* a-InGaZnO₄ (low density, 4.75 g/cc), O atom (bonded to 2 Ga and 1 Zn; 2.81 Å from the defect) at an O vacancy holding one H (charge -1; as H on metal; the missing O was bonded to 1 Ga and 2 Zn; nearest metals Ga at 1.8 Å, Zn at 2.3 Å, Zn at 2.7 Å, In at 3.1 Å and Ga at 3.8 Å): HSE06 on r²SCAN geometries (remark: such values missed their lab check; a learned potential made the glass; metals trap two of the electrons, and in HSE06 such forms are almost never as stable as charge +1) quadrupole coupling C_Q of ¹⁷O 5.56 MHz